Within BEEF-vdW, on RPBE's structures, the delta-Al3Pd2 (01-11) surface (slab: large) is found to have an adsorption energy of H by BEEF-vdW of 0.164 eV, an adsorption energy of CO by BEEF-vdW of -0.53 eV and an adsorption energy of H less that of CO by BEEF-vdW of 0.69 eV. A (101)-oriented surface of iron beryllium boride FeBeB (Pnma, no. 62) (slab: large) was studied in BEEF-vdW, on RPBE's structures, where its adsorption energy of H by BEEF-vdW equals -0.78 eV.